DFT results

Calculations on the (110) surface of Sc3PdAg2 in P4/mmm (9.4 Å film) with HSE yield a density of states within about 0.2 eV of the Fermi level of 0.714 states/eV per atom.
With r²SCAN, we obtain for the (001) surface of LaRh4Sn6 in I-42m (9.6 Å film) a density of states within about 0.2 eV of the Fermi level of 0.492 states/eV per atom.
With r²SCAN, we obtain for the (10-10) facet of hexagonal IrRh2Sc3Sn3 in P-62m, #189 (film 19.2 angstroms in thickness) a density of states within about 0.2 eV of the Fermi level of 0.660 states/eV per atom.
Calculations on PdNi6 in R-3m with GGA-PBEsol yield a density of states within about 0.2 eV of the Fermi level of 1.658 states/eV per atom, a spin polarisation near the Fermi level of -78.11 %, a shear modulus (Hill average) of 99.85 GPa, a Young's modulus (Hill average) of 260.6 GPa, an elastic constant C11 of 382.7 GPa and an elastic constant C12 of 157.2 GPa.
With rMS-RPBEl, we obtain for a film with its surfaces parallel to the (101) planes of Ga4ScTa2 (thickness t ≈ 13 Å (ordered-cell indices), In substitution at the outermost Ga sites) a density of states within about 0.2 eV of the Fermi level of 0.656 states/eV per atom.
Calculations on the (0001) surface of TaRu3 in R-3m (21.9 Å film) with HSE yield a density of states within about 0.2 eV of the Fermi level of 0.788 states/eV per atom.
Calculations on the (100) surface of Rh3Ga in Pmmn (8.7 Å film) with r²SCAN yield a density of states within about 0.2 eV of the Fermi level of 1.044 states/eV per atom.
Calculations on a film with its surfaces parallel to the (001) planes of Al2NiSc (around 13 Å in thickness) with HSE (remark: doubtful: the average over energy may be far from the value at the Fermi level itself, and can even change the other way) yield a density of states within about 0.2 eV of the Fermi level of 0.317 states/eV per atom.